DFT results

Formula & Space group & System & Method & Result \\
\hline
AcNi$_4$Pb & Cmmm & double counting: fixed, kelvin: 600 & PBEsol+DMFT at 600 K with a fixed double counting, paramagnetic & paramagnetic DMFT band gap 0.0 eV; DMFT mass enhancement 1/Z 1.4; DMFT Sommerfeld coefficient per mole of formula units 15.8 mJ/(mol K²); largest PM-state long-lived site magnetic moment along one axis calculated with DMFT 0.1 Bohr magnetons; maximum root-mean-square z component of the instantaneous local moment in DMFT 1.01 Bohr magnetons \\
La$_2$O$_2$Pt & I4/mmm & - & HSE06 & magnetic moment 0.00 Bohr magnetons per atom \\